First-principles data

When Cu2PdO4 [C2/m] is calculated with r²SCAN+U, the EFG tensor eigenvalue V_zz for Cu is 17.1 ×10²¹ V/m², the EFG asymmetry (Cu) is 0.18, the magnitude of e²qQ/h at the Cu site is 90.7 MHz and the highest Cu NQR frequency is 45.6 MHz.
When CoNi5 [Cmmm] is calculated with DFT-r2SCAN, the magnetic moment on the cobalt atom is 2.00 μB.
We ran DFT-r2SCAN on Pd8AgSn2 [Immm] and found that its volume-normalised absorption cross-section of a small spherical particle in water over 400–700 nm is 21 μm²/μm³ and its volume-normalised absorption cross-section of a small spherical particle in water over 700–1350 nm is 4.9 μm²/μm³.
We ran r²SCAN+rVV10 on Ba2Au2Sb [C2/m] and found that its lightness (L*) is 70, its a* coordinate in CIELAB color space is -1, its CIELAB b* is 0.00 and its metric chroma C*_ab is 1.
We ran DFT-r2SCAN on La4Pd12Ag intermetallic [Im-3m, cubic] and found that its mean Bader basin volume V_Bader of La is 19.6 Å^3, its mean Bader basin volume V_Bader of Pd is 19.0 Å^3 and its mean Bader basin volume V_Bader of Ag is 18.0 Å^3.
We ran r²SCAN+U on the lutetium vanadium fluoride LuVF6 [C2/m, monoclinic] and found that its electron occupation of the 5d subshell per lutetium atom is 0.9, its normalized first moment of the occupied Lu 5d projected density of states about the VBM is -5.30 eV, its electron occupation of the 4f subshell per lutetium atom is 14, its normalized first moment of the occupied Lu 4f projected density of states about the VBM is -2.90 eV, its electron occupation of the 3d subshell per vanadium atom is 2.9 and its normalized first moment of the occupied V 3d projected density of states about the VBM is -2.35 eV.
We ran r²SCAN+U+rVV10 on the cesium mercury nickel chloride CsHgNiCl6 [C2, monoclinic] and found that its electron effective mass along [010] is 9.5 m0 and its electron effective mass m_e* along the a direction is 19 m0.
We ran r²SCAN+U+rVV10 on NaAgMnI4 [I-4] and found that its mean Bader basin volume V_Bader of Na is 11.2 Å^3, its mean Bader basin volume V_Bader of Ag is 26.1 Å^3, its mean Bader basin volume V_Bader of Mn is 16.5 Å^3 and its mean Bader basin volume V_Bader of I is 53.2 Å^3.